crystal & symmetry & case & method & result \\
\hline
YLaP2(11-20) surface & #166 & 10.2 Å thick film & MS-PBEl & mean density of states in a window of roughly ±0.2 eV centred on EF 0.248 states/eV per atom \\
2H-SnS2 & #164 & 2D slab, 2-layer slab & rev-vdW-DF2 & harmonic mean of the directional hole effective masses 0.441 m₀ \\